First-principles data

CsLiMnTe2 (cesium lithium manganese telluride) (I-4m2, #119), +1.6% biaxial strain parallel to (001), zero out-of-plane strain | DFT-HSE06 (remark: not the ground state; without LO-TO splitting) | highest Γ-point phonon frequency 293 cm⁻¹
Cs2KAuF6 (cesium potassium gold fluoride) (Fm-3m, #225), cell parameters taken from Cs2KCuF6 | HSEsol (remark: doubtful: the cells may be in different spin or electronic states, so their differences needn't come from the stated change; without LO-TO splitting) | highest Γ-point phonon frequency 546 cm⁻¹